DFT results

- amorphous WO₃ with 4.1 OH/nm² (model of the native oxide on W), reaction [C4H9O3P]H* + Ru(EtCp)2 → [C4H9O3P]Ru(EtCp)* + EtCpH (Ru(EtCp)2 = bis(ethylcyclopentadienyl)ruthenium) at a full inhibitor layer of butylphosphonic acid (bound by BuPO3H2 + OH* → PC4H10O3* + H2O; 1.4 per nm²), 1.46 nm² slab cell, gas phase at 10 Pa: transition-state theory on rev-vdW-DF2//r²SCAN+rVV10 (remark: not checked against measurements; its electronic state is in doubt; may be too low, as electrons probably enter the slab's coarsely sampled conduction band; one patch of a glass that a learned potential made; with estimated vibrations) log10 of the net rate per site in s⁻¹ at 150 °C, ignoring competing reactions -20.4, log10 of the net rate per site in s⁻¹ at 250 °C, ignoring competing reactions -16.7, log10 of the net rate per site in s⁻¹ at 350 °C, ignoring competing reactions -14.1